crystal & space group & case & theory & remark & result \\
\hline
GeSn & P$\bar{6}$m2 & - & HLE17 & - & density of states within about 0.2 eV of the Fermi energy 0.030 states/eV per atom \\
MoPt$_{2}$Se$_{4}$Te$_{2}$ & P$\bar{3}$m1 & - & HSE & - & density of states within about 0.2 eV of the Fermi energy 0.241 states/eV per atom; spin polarization around the Fermi energy 54.38 %; maximum spin magnetic moment on a single atom 2.295 Bohr magnetons \\
V5Ru & Cmmm & +0.75% biaxial strain in the (100) plane & r²SCAN & - & density of states within about 0.2 eV of the Fermi energy 0.990 states/eV per atom; strain-induced change in total energy 1.231 meV atom⁻¹; mean in-plane stress σ$_{∥}$ (positive = tensile) 1.777 GPa \\
La-Pt compound La$_{2}$Pt & I4/mcm & in the unit cell of La$_{2}$Ni & GGA-PBEsol & - & density of states within about 0.2 eV of the Fermi energy 1.052 states/eV per atom; polarization-averaged intraband plasma energy 3.715 eV; Drude ħω_p (ab-plane component) 3.363 eV; free-carrier plasma energy in the c direction 4.336 eV; product of resistivity and electron mean free path, averaged over directions 14.14 10⁻¹⁶ Ω m²; resistivity–mean free path product in the basal plane 16.16 10⁻¹⁶ Ω m² \\
Hf2PdSi2 & Immm & - & r2SCAN+rVV10 & - & density of states within about 0.2 eV of the Fermi energy 0.488 states/eV per atom \\
lutetium gold germanide LuAuGe & P6$_{3}$mc & uniaxial strain ε = +2% along [1$\bar{1}$00] & LDA & - & density of states within about 0.2 eV of the Fermi energy 0.193 states/eV per atom \\
CsCl-type AlPd & - & - & r²SCAN & - & density of states within about 0.2 eV of the Fermi energy 0.298 states/eV per atom; Fermi velocity averaged over the Fermi surface 10.49 10⁵ m/s \\
Heusler LuPd$_{2}$Sn & - & in the unit cell of ScPd$_{2}$Sn & OFR2 & - & density of states within about 0.2 eV of the Fermi energy 0.418 states/eV per atom; Fermi velocity averaged over the Fermi surface 5.722 10⁵ m/s \\
In3GaN2As2 & Amm2 & - & GGA-PBEsol & - & density of states within about 0.2 eV of the Fermi energy 0.192 states/eV per atom; G$_{VRH}$ 30.63 GPa; Young's modulus (Voigt–Reuss–Hill average) 82.18 GPa; ν$_{H}$ 0.341; hardness (Vickers, empirical estimate) 4.626 GPa; aggregate compressional wave velocity V$_{P}$ 4.535 km/s \\
Au-Cu-Sn compound Au$_{2}$CuSn & R3m & -1% (10$\bar{1}$0) biaxial strain & r²SCAN & - & density of states within about 0.2 eV of the Fermi energy 0.327 states/eV per atom; Fermi velocity averaged over the Fermi surface 10.16 10⁵ m/s; mean in-plane stress σ$_{∥}$ (positive = tensile) -0.495 GPa \\
Ti-Fe-Sn compound TiFe$_{2}$Sn & Fm$\bar{3}$m & in the unit cell of TiRu$_{2}$Sn & WC & doubtful & density of states within about 0.2 eV of the Fermi energy 1.228 states/eV per atom; Fermi velocity averaged over the Fermi surface 2.193 10⁵ m/s; spin polarization around the Fermi energy -36.85 %; maximum spin magnetic moment on a single atom 1.614 Bohr magnetons \\
Sc$_{2}$SiTe & R$\bar{3}$m & +1% (10$\bar{1}$0) biaxial strain & WC & - & density of states within about 0.2 eV of the Fermi energy 0.212 states/eV per atom; Fermi velocity averaged over the Fermi surface 5.424 10⁵ m/s \\